* monoclinic thallium lead vanadium oxide Tl2Pb2VO5 (P21/m, no. 11): r2SCAN+U formation enthalpy -1.5 eV per atom
* rhombohedral scandium niobium oxide ScNb3O6 (R32, no. 155): HSE06 hybrid DFT atomic volume 12 Å³/atom
* CuAu-ordered Ga0.5Al0.5N(100) surface: r2SCAN meta-GGA surface formation energy 2.3 J m⁻²
* orthorhombic nickel fluoride NiF2 (Pbcn, no. 60): HSE06 hybrid DFT net spin moment 0.0 Bohr magnetons per atom
* Ti3VRu (R3m): r2SCAN meta-GGA net spin moment 0.0 Bohr magnetons per atom
* CuBe2BS4 (Pmn21), (100) surface: r2SCAN meta-GGA surface formation energy 0.5 J m⁻²
* tetragonal copper molybdenum oxide Cu2MoO4 (I-4, no. 82), temperature: 900, bands: hse06, doping: 19: Boltzmann transport with scattering in proportion to the density of states (r2SCAN's bands fitted to HSE06's, with spin-orbit coupling) Seebeck coefficient α at 900 K for 10¹⁹ cm⁻³ electron doping with relaxation time τ ∝ 1/DOS -499 μV/K, thermopower at 900 K for 10¹⁹ cm⁻³ hole doping with a scattering rate proportional to the density of states 590 μV/K
* tetragonal Lu-Mg-Pt-Bi compound Lu3Mg3Pt4Bi5 (I-4m2, no. 119): r2SCAN meta-GGA atomic volume 25 Å³/atom
* RuS2 (Pnnm): HSE06 hybrid DFT computed smallest valence-to-conduction band separation at the same k-point 2.31 eV [lab value: RuS2 (Pa-3): smallest direct gap 1.85 eV]
* tetragonal aluminum zirconium oxide Al4Zr3O12(201) surface (P4/nbm, no. 125): r2SCAN meta-GGA surface formation energy 1.5 J m⁻²
* tetragonal ordered Mg0.5Zn0.5Te (I-42d, no. 122): Meep, on r2SCAN with the gap of HSE06 efficiency of one zone of a flat lens at a wavelength of 633 nm 67 %
* monoclinic strontium gallium phosphide Sr3Ga2P4 (C2/c, no. 15): r2SCAN meta-GGA G 32 GPa, E-modulus 79 GPa
* Be3Si3O6N2 (R3): r2SCAN meta-GGA net spin moment 0.0 Bohr magnetons per atom
* tetragonal lithium magnesium copper germanide LiMg4Cu4Ge4 (P-42m, no. 111): r2SCAN+rVV10, for the best-conducting or the mean polarisation E_pl of the lowest plasmon mode (best-conducting or average polarization) 1.90 eV
* orthorhombic CdK2Se2SnTe2 (Fmm2, no. 42): HSE06 hybrid DFT formation enthalpy -0.8 eV per atom
* monoclinic Al2Au3CuGa2Te8 (P2, no. 3): HSE06 hybrid DFT formation enthalpy -0.4 eV per atom
* monoclinic LaRbS2SeTl2 (P21/m, no. 11): r2SCAN+rVV10 pressure derivative of the average refractive index (dn/dP) 82.31 10⁻³ per GPa, maximum acousto-optic figure of merit M_2 for longitudinal waves 650.50 10⁻¹⁵ s³/kg, maximum n⁷p²/(ρv) for Brillouin scattering 2883.3 10⁻⁹ m² s/kg
* CaTaNbO4 (Pmc21): r2SCAN meta-GGA formation enthalpy -2.9 eV per atom
* cubic francium hydride FrH (Pm-3m, no. 221): r2SCAN meta-GGA G 9 GPa, E-modulus 22 GPa
* monoclinic Cu3Po4Ta (Pc, no. 7): r2SCAN meta-GGA computed band gap E_g 0.0 eV
* CaF2-type Al2Pt(211) surface: r2SCAN meta-GGA surface formation energy 1.6 J m⁻²
* cubic platinum germanide PtGe2(110) surface (Fm-3m, no. 225): r2SCAN meta-GGA WF 4.7 eV
* Fe2PdPt (P4/mmm), (111) surface: r2SCAN meta-GGA WF 4.6 eV
* hexagonal lithium scandium titanium boride Li2ScTiB6 (P-6m2, no. 187): r2SCAN meta-GGA atomic volume 10 Å³/atom